Simulation summary

* tetragonal Zr4IrGa (I422), (100) slab, 13.2 Å thin film: r²SCAN γ_surf 2.03 J/m^2